Computed values

Compound, System, Functional, Remark, Result
a free-standing (10-10) film of 4 cation layers cut from hexagonal (P-3m1) La2O3, "indexed on a 3.9 × 3.9 × 6.1 Å cell, 2×1 cell, with 2 HF taken up on each face per 48 Å² cell", r²SCAN+rVV10, not checked against measurements, "mean cation Bader charge in cation layer 1 (counted from the surface, mean of both faces) 2.15 e; mean cation Bader charge in cation layer 2 (counted from the surface, mean of both faces) 2.08 e"
a free-standing (0001) film of 7 cation layers cut from wurtzite (P63mc) ZnO, "2×2 cell, with 2 × (OH⁻ added on the positive face and H⁺ added on the negative face) per 36 Å² cell", r²SCAN+rVV10, not checked against measurements, mean cation Bader charge in cation layer 1 (counted from the polarization's positive face) 1.29 e; mean cation Bader charge in cation layer 2 (counted from the polarization's positive face) 1.27 e; mean cation Bader charge in cation layer 3 (counted from the polarization's positive face) 1.27 e; mean cation Bader charge in cation layer 4 (counted from the polarization's positive face) 1.27 e; mean cation Bader charge in cation layer 5 (counted from the polarization's positive face) 1.27 e; mean cation Bader charge in cation layer 6 (counted from the polarization's positive face) 1.27 e
unsupported 6-cation-layer slab model of the brookite TiO2 (111) surface, "9.2 x 5.4 x 5.1 Å reference cell for hkl, uncovered surfaces", r²SCAN+rVV10, not checked against measurements, "mean cation Bader charge in cation layer 1 (counted from the surface, mean of both faces) 2.29 e; mean cation Bader charge in cation layer 2 (counted from the surface, mean of both faces) 2.34 e; mean cation Bader charge in cation layer 3 (counted from the surface, mean of both faces) 2.35 e"